First-principles data

## 3C-silicon carbide, Be atom occupying a Si lattice site, most stable configuration of each charge state
DFT-HSE06 results
remark: the spin is unsure; not checked against measurements
ε(0/-1) − E_VBM at ΔV/V = -1.5% (hydrostatic): 0.455 eV
ε(0/-1) − E_VBM at ΔV/V = +1.5% (hydrostatic): 0.450 eV
ε(0/-1) − E_VBM at -2% (001) biaxial strain, lowest-energy orientation: 0.430 eV
ε(0/-1) − E_VBM at +2% (001) biaxial strain, lowest-energy orientation: 0.349 eV
defect level E(0/-1) − E_v in the most stable orientation, uniaxially stressed along [110] to -1% strain: 0.388 eV
defect level E(0/-1) − E_v in the most stable orientation, uniaxially stressed along [110] to +1% strain: 0.436 eV

## amorphous oxide of In and Zn in the atomic ratio 1:3, Zn atom (bonded to 4 O; to 5 O without the defect; 2.60 Å from the defect) at an O vacancy holding one H (charge +1; as H on metal; the missing O was bonded to 2 In and 2 Zn; nearest metals Zn at 1.8 Å, In at 2.2 Å, In at 2.4 Å, Zn at 2.6 Å and Zn at 3.0 Å)
LAK on r2SCAN geometries results
remark: such values missed their lab check; a learned potential made the glass
QCC C_Q for Zn-67: 23.4 MHz

## bare, unpassivated NiSi(010) (space group No. 62, Pnma setting, b shortest), O atom (bonded to C, and to Si of the surface; O-C 1.26 Å, O-surface Si 1.81 Å) of intact adsorbed Mo(CO)6, 0.89 nm⁻² coverage
r2SCAN ΔSCF on r2SCAN+rVV10 geometries results
remark: its lab check passed, but had no case like this; the thin slab distorts; the surface is metastable, as it has a lower form; at best metastable, as a reacted form is lower; a bond of the surface opens
O 1s core-level binding energy relative to E_F (calibrated against one experimental peak): 532.48 eV

## the Rh vacancy on Al/Rh-terminated CsCl-type RhAl(211), ideal cut
DFT-PBEsol results
remark: not checked against measurements; this ideal face wouldn't be stable in equilibrium
effective formation energy E_f,eff at T = 300 °C, referenced to the stoichiometric bulk: -0.02 eV

## H-covered GaN(0001) surface, reaction GaH(g) + H* → GaH2* (insertion in a surface bond) at a surface Ga atom, H coverage of 3/4 monolayer, surface supercell of 1.05 nm²
HSE06-D3(BJ)//r2SCAN+rVV10 results
remark: not checked against measurements
adsorption energy before reaction, E(adsorbed) − E(separated): -2.69 eV
energy change on going from the separated reactants to the product: -2.50 eV

## amorphous oxide of Ga and Zn in the atomic ratio 1:1, Zn atom (bonded to 4 O; 2.80 Å from the defect) at interstitial H (charge +1; as a hydroxyl; nearest metals Zn at 2.3 Å, Zn at 2.4 Å, Zn at 2.5 Å, Zn at 2.8 Å and Zn at 3.2 Å)
LAK on r2SCAN geometries results
remark: such values missed their lab check; a learned potential made the glass
QCC C_Q for Zn-67: -19.7 MHz

## gas-phase abstraction Ru(EtCp)2 + H → Ru(cyclo[C(CH2CH2)CHCHCHCH])(EtCp) + H2
ωB97X-D3(BJ) results
internuclear separation of the reacting C–H bond in the first reactant: 1.10 angstrom
Mayer's bond order for the reacting carbon-hydrogen bond in the first-listed reactant: 0.97
net charge on the Ru atom in reactant 1 by Hirshfeld partitioning: 0.30 e
Hirshfeld (stockholder) charge on the carbon atom at the site of reaction in the first reactant: -0.12 e

## hydroxylated wurtzite ZnO(0001), with 5.6 bridging OH per nm², Zn atom (in C2H5O3Zn; bonded to O, and to 2 O of the surface) of the adsorbed product of the step O-ZnEt* + O3 → O-Zn(OOOEt)* (earlier: ZnEt2 binds at O-H and loses Et as C2H6), coverage 0.92 per nm²
PBEsol ΔSCF on r2SCAN+rVV10 geometries results
remark: its lab check passed, but had no case like this; the slab has an unscreened polarization field; the slab's own field lowers the top's lines by roughly 0.2 eV against the substrate's; its calibration, in a metal, may not carry over; the product may have lower forms
zinc 2p3/2 ionisation energy referred to the adsorbate-free surface's vacuum level after calibration against a single measured line: 1024.91 eV

## (211) surface of antipolar orthorhombic (Pbca) ZrO2, long axis a, with water at a chemical potential of -1.0 eV from a free molecule's energy at 0 K, lowest termination found
r2SCAN+rVV10 results
remark: this method missed its lab check
surface energy: 1.13 J/m²

## reaction Mo(Cp)* → Mo* + (Cp)* on Mo(110) precovered with 10.7 O per nm², surface cell area 1.12 nm²
rev-vdW-DF2 results
remark: the layer has a lower arrangement that the search missed; the saddle has no imaginary mode on a rigid slab; the layer rearranges into a higher form than its reference, and a lower one may exist; DFT didn't follow the whole path
Mo–C distance in the transition state, breaking bond: 2.58 angstrom
net Bader charge of the adsorbate at the transition state: 0.41 e
zero-point energy correction to the forward activation energy: -0.10 eV

## aqueous-phase reaction between CH3C(O)OOH and SiH2(OH)(SiH2OH) forming CH3COOH and SiH2(OH)(OSiH2OH), non-ionized species at 1 mol·L⁻¹ in pure water, solvent not modeled explicitly
LC-ωPBE-D3(BJ)/SMD//B3LYP-D4 results
remark: checked against only a few measurements
free energy of reaction ΔG_r (T = 25 °C): -562.2 kJ mol⁻¹

## amorphous InGaZnO_x (In/Ga/Zn molar ratio 3/1/1), Ga atom (with a share of the trapped electrons; neighbours O at 1.78, 1.92 and 2.02 Å; nearest metal Ga at 2.34 Å; 3.4 Å from the defect) at interstitial H (charge -1; as a hydroxyl; nearest metals Ga at 2.5 Å, In at 2.7 Å, In at 3.0 Å, In at 3.0 Å and In at 3.3 Å)
LAK on r2SCAN geometries results
remark: such values missed their lab check; a learned potential made the glass; it may ionize in a larger cell; metals trap two of the electrons, and in HSE06 such forms are almost never as stable as charge +1; includes a lasting rearrangement of the glass
nuclear quadrupole coupling constant C_Q of ⁷¹Ga: -40.1 MHz
asymmetry parameter η of the electric field gradient tensor: 0.46

## clean Si-Co-Si trilayer-terminated CoSi2(111) with adsorbed PCl3, coverage 0.91 per nm², reacted: split into P (on Co and Si), 2 × Cl (on Si) and Cl (on Co and Si), 3 P-Cl bonds opened
vdW-DF2 results
remark: not checked against measurements; other products may be lower
reactive adsorption energy E_ads vs. gas-phase adsorbate (more negative = stronger binding): -2.38 eV

## Si-Si bond scission (Si cluster model: SiH(SiH3)2-SiH3, etchant: aqueous HO2⁻, O-O bond unbroken), associative alternative to the lowest reaction path identified, at 1 M etchant with 3 more explicit waters
ωB97M-V/C-PCM//B3LYP-D4 results
remark: this method missed its lab check
Δ‡G at 25 °C (greatest increase from the reactants or any preceding local minimum): 78.2 kJ mol⁻¹

## α-quartz silica, F in an interstitial position adjacent to H in an interstitial position, total spin moment of 1 μB in the -1 charge state and 0 μB in the -2 charge state
DFT-HSE06 results
remark: one charge is never the lowest (negative U); the pair isn't bound at some charges; such values missed their lab check
reorganisation energy λ for q = -1, starting at the q = -2 equilibrium geometry: 1.98 eV
S_HR in charge state -1, from the geometry of charge state -2: 56
effective vibrational energy ħΩ of the charge -1 state along the -1/-2 configuration coordinate: 31 meV
reorganisation energy λ for q = -2, starting at the q = -1 equilibrium geometry: 2.47 eV
S_HR in charge state -2, from the geometry of charge state -1: 43
effective vibrational energy ħΩ of the charge -2 state along the -1/-2 configuration coordinate: 54 meV

## gaseous TiCp2, name: bis(cyclopentadienyl)titanium
ωB97M-V//ωB97X-D3(BJ) results
Ti 3d character of the vertically ionized orbital: 84 %
Ti 4s character of the vertically ionized orbital: 10 %
r_rms (ionized orbital, vertical ionization): 1.3 angstrom

## solid Hf(C5H5)2(CH3Se)2 (CH3Se has SMILES C[Se-]), crystallizing as discrete molecules in P41212, with Z = 4 for the primitive cell
rev-vdW-DF2 results
average Hf-Se bond distance: 2.621 angstrom
average Hf-C bond distance: 2.490 angstrom
shortest intermolecular d(Se···H): 2.82 angstrom
shortest intermolecular d(C···H): 2.78 angstrom
shortest intermolecular C···C distance: 3.46 angstrom

## amorphous InGaZnO_x (In/Ga/Zn molar ratio 2/1/3), metal with the most spin at interstitial H (charge 0; with a neutral H atom or a hole on O)
HSE06 on r2SCAN geometries results
remark: a learned potential made the glass; the isotropic part lacks core polarization; such forms are almost never the stable ones; most sites ionize in HSE06
isotropic ⁶⁷Zn hyperfine coupling (mean over 4 sites where that is Zn): -23.0 MHz
isotropic ⁶⁷Zn hyperfine coupling (lowest of 4 sites where that is Zn): -62.0 MHz
isotropic ⁶⁷Zn hyperfine coupling (highest of 4 sites where that is Zn): 24.0 MHz
scatter (1σ) of the isotropic ⁶⁷Zn hyperfine coupling (over 4 sites where that is Zn): 36 MHz

## orthorhombic scandium monosilicide (Cmcm), Sc interstitial
DFT-r2SCAN results
remark: not checked against measurements; uses lower magnetic states in which it wasn't relaxed
migration volume along b: 9.5 Å3
harmonic transition state theory (hTST) attempt frequency for jumps along b: 21 THz
absolute value of the imaginary vibrational frequency of the transition state for the hop along b: 2.7 THz

## amorphous oxide of In and Ga in the atomic ratio 1:1, In atom (bonded to 5 O; to 6 O without the defect; 2.54 Å from the defect) at an O vacancy (charge 0; the missing O was bonded to 3 In and 1 Ga; nearest metals Ga at 1.7 Å, In at 2.0 Å, In at 2.5 Å, In at 2.7 Å and In at 3.2 Å)
LAK on r2SCAN geometries results
remark: such values missed their lab check, which had only other elements; a learned potential made the glass; it may ionize in a larger cell
C_Q (e²qQ/h) of ¹¹⁵In: -137 MHz

## Si(100)-2×1 saturated with one NH2 and one H per dimer (NH2 groups aligned on one side of the row), loss peak (mostly the symmetric N-H stretch of NH2 bonded to Si) in the infrared difference spectrum (after less before, reacting groups only, field normal to the surface, 20 cm-1 line width) of the step N-H* + SiMe3(NMe2) → N-SiMe3* + HNMe2, cell area 1.2 nm²
r2SCAN+rVV10 results
remark: not checked against measurements; this method's intensities are noisy on Si and Ge, and weak ones by twofold or more; the product may have lower forms
loss of infrared intensity per cell, expressed as that of a single line of equal height: 8.9 km/mol

## *CH3CNC → *CH2CNC + *H over Ru(10-15)
r2SCAN+rVV10//rev-vdW-DF2 results
remark: the same calculation in rev-vdW-DF2 missed its lab check
intrinsic activation energy of the surface step, from the adsorbed reactant: 0.48 eV

## gas-phase dissociative attachment (e + SiF2(OSiH3) → SiH3O⁻ + SiF2)
r2SCAN-D4//ωB97X-D3(BJ) results
remark: not checked against measurements
E_th (thermochemical, 0 K): 0.69 eV

## β-silicon nitride (P63/m), P atom occupying a Si lattice site adjacent to H in an interstitial position, total spin moment of 0 μB in the +2 charge state and 1 μB in the +1 charge state, with a metastable structure in the +1 charge state
DD-r2SCAN results
remark: one charge is never the lowest (negative U); the pair isn't bound at some charges
configuration-coordinate difference ΔQ between the q = +2 and q = +1 equilibrium geometries: 2.16 amu^½ Å
maximum displacement of any atom between the q = +2 and q = +1 geometries: 0.24 angstrom

## *WO(OH)Cl2 → *WO2Cl2 + *H on t-WSi2(112) (tetragonal phase, Si-terminated)
harmonic transition-state theory on RPBE//rev-vdW-DF2 results
log10 of the reverse rate constant in s⁻¹ at 300 °C, per site at unit coverages: -2.2

## gaseous tetraethyltin (SnEt4), Sn atom (bonded to 4 C), molecule in isolation
PBEsol ΔSCF on r2SCAN+rVV10 geometries results
core-level Sn 3d5/2 binding-energy shift (relative to Sn bonded to 4 C in gaseous SnMe4): -0.47 eV

## amorphous In-Ga oxide (In:Ga = 2:1), Ga atom (bonded to 4 O; 2.37 Å from the defect) at interstitial H (charge -1; as a hydroxyl; nearest metals Ga at 2.4 Å, In at 2.4 Å, Ga at 2.4 Å, In at 2.7 Å and Ga at 2.7 Å)
LAK on r2SCAN geometries results
remark: such values missed their lab check; a learned potential made the glass; the structure isn't a minimum in HSE06; metals trap two of the electrons, and in HSE06 such forms are almost never as stable as charge +1
nuclear quadrupole coupling constant C_Q of ⁷¹Ga: 23.3 MHz

## gaseous BCl2(NCO), name: dichloro(isocyanato)borane
ωB97M-V//ωB97X-D3(BJ) results
remark: not checked against measurements
vertical IP: 11.56 eV
adiabatic IP: 11.21 eV
AEA: 0.44 eV
vertical photodetachment energy of the anion: 1.57 eV

## an isolated pair of neutral Cu and Ir atoms, lowest electronic state found, spin-unrestricted
scalar-relativistic r2SCAN results
spin-squared expectation value ⟨S²⟩ at 0.35 Å: 0.00
spin-squared expectation value ⟨S²⟩ at 0.4 Å: 0.00
spin-squared expectation value ⟨S²⟩ at 0.45 Å: 0.00
spin-squared expectation value ⟨S²⟩ at 0.5 Å: 0.00
spin-squared expectation value ⟨S²⟩ at 0.6 Å: 0.00
spin-squared expectation value ⟨S²⟩ at 0.7 Å: 0.00

## XeF2 adsorbed on bare anatase TiO2(101), coverage 0.86 per nm², intact
r2SCAN+rVV10 results
remark: not checked against measurements; at best metastable, as a reacted form is lower in r2SCAN+rVV10
E_slab+ads − E_slab − E_ads,free: -0.85 eV

## Cu(111) (clean surface), reaction Ru(EtCp)2 → C14H17Ru* + H* (by C-H scission; Ru(EtCp)2 = bis(ethylcyclopentadienyl)ruthenium) at a full inhibitor layer of 1,3-dimethylimidazol-2-ylidene (bound by IMe → C5H7N2* + ½ H2; 3.4 per nm²), A = 1.48 nm², P = 10 Pa
transition-state theory on r2SCAN+rVV10 results
remark: not checked against measurements; an unconfirmed saddle; the inhibitors move aside, over an unknown barrier; with estimated vibrations
Arrhenius activation energy of the reaction from the adsorbed state at 250 °C: 2.24 eV
log10 of the frequency factor for reaction of the adsorbed molecule in s⁻¹ at 250 °C: 13.9
log10(k/s⁻¹) from the adsorbed state at 250 °C: -7.7
log10 of the reverse rate constant in s⁻¹ at 250 °C: 8.0
decadic logarithm of the reaction probability per incident molecule at 250 °C: -20.0

## amorphous Al2O3 MIM capacitor with Pt(111) electrodes, Pt atom (bonded to 9 Pt at 2.70 to 2.92 Å; in the electrode's outer plane) in a stack
LAK ΔSCF on r2SCAN geometries results
remark: atoms' shifts narrowly missed their lab check; one small model of the interface
Pt 4f core-level shift (CLS) with respect to the mean line inside the electrode: -0.41 eV